First-principles data

With LAK on r2SCAN geometries, we obtain for an O atom (bonded to 2 In and 1 Ga; 3.66 Å from the defect) at an O vacancy holding one H (charge -1; as H on metal; the missing O was bonded to 1 In, 1 Ga and 1 Zn; nearest metals In at 2.0 Å, Zn at 2.0 Å, Ga at 2.0 Å, Ga at 3.0 Å and Zn at 3.7 Å) in amorphous InGaZnO4 of low density (4.75 g/cm³) (remark: such values missed their lab check; a learned potential made the glass; it may ionize in a larger cell; metals trap two of the electrons, and in HSE06 such forms are almost never as stable as charge +1) an electric quadrupole coupling constant C_Q of the O-17 nucleus of 5.05 MHz.